Calculated properties

Within r2SCAN, MgSO3 [Pnma] is found to have a net spin moment of 0.0 μB/atom.